Calculated properties

PbS (No. 194), tin incorporated on the lead sublattice (Sn_Pb), site fraction 1/18
functional: HSE06 hybrid DFT
theoretical largest gap near EF: 0.252 eV
theoretical HOMO-LUMO gap: 0.252 eV
experiment: undoped PbS (NaCl type, Fm-3m): band gap = 0.42 eV

Al3GaGe2W3 (No. 5)
functional: DFT (PBEsol)
Debye temperature (elastic): 438.5 K